compound & symmetry & case & method & remark & result \\
\hline
vacancy-ordered double perovskite rubidium hexachlorozirconate & - & V$_\text{Rb}^{0}$ center, 36-atom host supercell & r²SCAN & doubtful & net spin moment of the cell 1 μB \\
Ti$_4$Ga$_2$Sn$_5$Ge & #8 & - & MACE-MPA-0 (machine-learned potential) & - & energy of formation -0.26 eV per atom \\
Sn$_2$PtS$_4$Se$_2$ & - & V$_\text{S}^{0}$ center (site 2 of 4) in a sheet, 27-atom host supercell & r²SCAN & doubtful & ionization potential 5.57 eV \\
TiVMo$_2$O$_{10}$ & #75 & Ta$_\text{Mo}$ center, 1 out of 4 & r²SCAN & - & lattice constant a 6.719 Å; lattice constant c 4.086 Å; mean distance from the doped site to its 4 nearest neighbours 1.850 Å; change in volume per atom 0.583 % \\
ordered MgBr$_{0.5}$I$_{1.5}$ & #6 & V$_\text{I}^{0}$ center (site 1 of 3), 24-atom host supercell & r2SCAN+D3(BJ) & - & mean outward shift of the defect site's first shell of neighbours -0.094 Å; largest shift of a host atom 0.153 Å \\
MgCd2Hg4Te7 & Cm & - & HSE06 & - & computed widest gap near the Fermi level 0.792 eV; computed gap between filled and empty levels 0.792 eV \\
V$_2$Ru$_2$Ga (010) & #63 & d$_{slab}$ = 10.6 Å & MS-PBEl & - & work function 4.96 eV \\
CrNi3 & P63/mmc & neutral Ni-on-Cr antisite, 24-atom cell & PBEsol & - & density of states within about 0.4 eV of the Fermi level 1.405 states/eV per atom; spin polarisation near the Fermi level 5.15 %; net spin moment of the cell 3.562 μB; largest spin moment on one atom 1.505 μB \\